compound, space group, case, theory, "Ge Bader charge (mean of 3 atoms, 6.2 Å from defect centre) [e]"
diamond-cubic Ge, Fd-3m, "Sb on Ge's site next to interstitial H, at the measured lattice, charge 0", r²SCAN, -0.01